{"compound": "amorphous gallium-zinc oxide (1:5 Ga:Zn)", "system": "Zn atom (bonded to 5 O at 1.98 to 2.29 Å), undefected host, quenched structure no. 6", "method": "r²SCAN", "remark": "such values missed their lab check; a learned potential made the glass", "⁶⁷Zn quadrupole coupling C_Q (eQV_zz/h) [MHz]": 15.9, "electric-field-gradient (EFG) asymmetry η": 0.42}